Simulation summary

PBEsol run on aluminum indium phosphide AlIn3P4 [P-43m, No. 215], +1% [110] uniaxial strain finished: cell volume per atom = 24.1 Å3/atom
PBEsol+D3(BJ) run on Cd2SSe [P-6m2, No. 187], ε_biax = +2.4% in the (0001) plane finished: frequency of the lowest Γ-point optical mode (negative values denote imaginary frequencies) = 63.32 cm-1
PBE run on InGaAsSb [R3m, No. 160] finished: frequency of the lowest Γ-point optical mode (negative values denote imaginary frequencies) = 42.46 cm-1
revPBE+D3(BJ) run on AgF2H [R-3m, No. 166] finished: cell volume per atom = 14.9 Å3/atom
PW91 run on Mg4SSe2Te [Pmm2, No. 25] finished: calculated minimum direct energy gap = 2.013 eV
PBE run on bismuth ruthenium iron oxide Bi2RuFeO6 [R3, No. 146], -0.8% [0001] uniaxial strain finished: ⟨ε_⊥⟩ = 0.184 %
LDA run on In2Ga2SSe3 [P3m1] finished: conduction-band effective mass = 0.10 m_0
optB88-vdW run on LaAgO2 [R-3m] finished: Hill shear modulus = 22.57 GPa, Young's modulus E in the Hill approximation = 62.68 GPa, elastic stiffness constant C11 = 142.6 GPa, elastic stiffness constant C12 = 58.24 GPa, elastic stiffness constant C13 = 66.82 GPa
AM05 run on vanadium oxide VO2 [Imma, No. 74] finished: highest spin moment of any atom = 0.965 μB
PBEsol run on potassium niobium oxide K3NbO8 [I-42m, No. 121], ε_biax = +3.6% in the (100) plane finished: ΔE vs. the undeformed cell = 6.571 meV per atom, direction-averaged in-plane stress σ_ip (positive for tension) = 2.001 GPa
PBE run on CdZn5S5Se [P3m1], +1.6% biaxial strain in the (10-10) plane, other dimensions held finished: ΔE vs. the undeformed cell = 4.541 meV per atom, direction-averaged in-plane stress σ_ip (positive for tension) = 2.238 GPa
PBEsol run on Re2TeMoO12 [P4mm, No. 99] finished: ΔH_f = -1.48 eV atom⁻¹
r²SCANh run on yttrium lanthanum aluminum oxide YLaAl2O6 [P-3m1, No. 164] finished: calculated energy gap = 4.84 eV
PBE run on zinc tin oxide ZnSnO3 [R32, No. 155], ε_biax = -2.4% in the (0001) plane finished: cell volume per atom = 11.6 Å3/atom
r2SCAN run on 2H-SiGe, -1% [1-100] uniaxial strain finished: calculated minimum direct energy gap = 0.792 eV
PET-MAD-S 1.6 (machine-learned potential) run on GeSi2N4 [P21/m, No. 11] finished: ΔH_f = -0.93 eV atom⁻¹